Computed values

Formula, Symmetry, Case, Functional, Result
CaSn2F6, C2/c, -, r²SCAN, one-dimensional r.m.s. amplitude of vibration of calcium atoms at 0 K 0.051 Å; one-dimensional r.m.s. amplitude of vibration of tin atoms at 0 K 0.043 Å; one-dimensional r.m.s. amplitude of vibration of fluorine atoms at 0 K 0.069 Å
CaS6Sr5, C2/m, -, r2SCAN+rVV10 and r2SCAN, strongest infrared line wavenumber 183 1/cm; IR intensity of the most intense mode 824 km/mol; summed IR intensity ΣI_IR 4359 km/mol; wavenumber of the highest-lying longitudinal polar phonon 304 1/cm
O6SrWZr, P-31c, temperature: 300 K, r²SCAN, phonon frequency at which cumulative κ_lat reaches 50% of the total 52 1/cm; phonon frequency at which cumulative κ_lat reaches 90% of the total 159 1/cm
MnO3Zr, R3c, -, r2SCAN+U, rms displacement of Mn along c at 298 K 0.088 Å; rms thermal displacement of Mn atoms normal to the c axis at 298 K 0.077 Å; rms displacement of Zr along c at 298 K 0.063 Å; rms thermal displacement of Zr atoms normal to the c axis at 298 K 0.061 Å; rms displacement of O along c at 298 K 0.085 Å; rms thermal displacement of O atoms normal to the c axis at 298 K 0.077 Å